DFT results

Task: estimate the r2SCAN+rVV10 result for the (001) SnGeSe3 surface [C2/m, no. 12].
Answer: γ_surf 0.14 J/m^2

Task: estimate the r2SCAN result for La2Mn4GeSiC2 [Amm2, no. 38].
Answer: calculated density 6.26 g/cm^3, formation energy with respect to competing phases 54 meV atom⁻¹, energy of cohesion 4.85 eV/atom and electronic density of states at the Fermi level N(EF) 0.45 per eV per atom

Task: estimate the HSE06 result for Cs7Pb7O9(BO3) [R3].
Answer: theoretical band gap 2.73 eV

Task: estimate the r2SCAN+rVV10 result for Cu2Ge2Te3 [P3_1, no. 144].
Answer: mean atomic volume 25.9 Å^3/atom